Simulation summary

We ran G0W0@ωB97X-D3(BJ)//ωB97X-D3(BJ) on gaseous TaF5(py) (name: pentafluoro(pyridine)tantalum) (remark: not checked against measurements) and found that its binding energy of occupied level 19, counted from the highest, with levels of like energy grouped is 25.5 eV, its binding energy of occupied level 20, counted from the highest, with levels of like energy grouped is 26.4 eV, its binding energy of occupied level 21, counted from the highest, with levels of like energy grouped is 30.6 eV, its binding energy of occupied level 22, counted from the highest, with levels of like energy grouped is 35.3 eV and its binding energy of occupied level 23, counted from the highest, with levels of like energy grouped is 36.2 eV.